r2SCAN meta-GGA run on KCd13 in Fm-3c finished: incompressibility = 50 GPa
r2SCAN meta-GGA run on orthorhombic Ru2Al in Cmcm finished: incompressibility = 255 GPa
r2SCAN meta-GGA run on triclinic ZrTi2O6 in P1 finished: incompressibility = 176 GPa
r2SCAN meta-GGA run on Ba2Rh5Sn4 in Fmmm finished: incompressibility = 90 GPa